| compound | case | method | remark | total electron-impact ionization cross section Q_ion(8 eV) [Å²] | total electron-impact ionization cross section Q_ion(10 eV) [Å²] | total electron-impact ionization cross section Q_ion(12 eV) [Å²] | total electron-impact ionization cross section Q_ion(15 eV) [Å²] | total electron-impact ionization cross section Q_ion(20 eV) [Å²] | total electron-impact ionization cross section Q_ion(30 eV) [Å²] |
|---|---|---|---|---|---|---|---|---|---|
| gaseous SiMe(NMe2)2 | name: bis(dimethylamido)(methyl)silicon | binary-encounter-Bethe (BEB) theory on G0W0 levels//ωB97X-D3(BJ) | not checked against measurements | 0.228 | 0.979 | 1.95 | 4.23 | 9.64 | 17.3 |